DFT results

- TaNbSSe3 [#156], neutral missing selenium atom (v_Se) (site 1 of 6), relative to the pure elements, supercell of 36 atoms: PET-MAD-S 1.6 (machine-learned potential) (remark: doubtful: it includes the strain energy of another functional's geometry) E_f 2.9 eV
- Mg2CdZn2O5 [#160], neutral native zinc interstitial (Zn_i), relative to the pure elements, supercell of 30 atoms: DFT-PBE E_f 2.6 eV
- Si3H, neutral Si vacancy (site 2 of 3) in a sheet, 32-atom cell, Si-rich: PBE+D3 (remark: doubtful: it includes the strain energy of another functional's geometry) E_f 2.8 eV
- HfTi3O8 [#6], neutral missing oxygen atom (v_O) (site 5 of 8), relative to the pure elements, supercell of 24 atoms: DFT-PBE E_f 5.8 eV
- Ga3Al2N2P3 [#8], neutral gallium on the aluminum site (Ga_Al) (next to 1 N), relative to the pure elements, supercell of 30 atoms: DFT-PBE E_f 0.8 eV
- Y2Sc3N5 [#12], neutral native scandium interstitial (Sc_i), relative to the pure elements, supercell of 30 atoms: SevenNet-0 (machine-learned potential) E_f 3.8 eV
- GaB2N2As [Cm], neutral N vacancy (4-fold site), 36-atom cell, from the pure elements: revPBE+D3(BJ) (remark: doubtful: it includes the strain energy of another functional's geometry) E_f 3.4 eV
- AuIn2 [Fm-3m], neutral Au vacancy, 24-atom cell, In-rich: MACE-MPA-0 (machine-learned potential) E_f 0.5 eV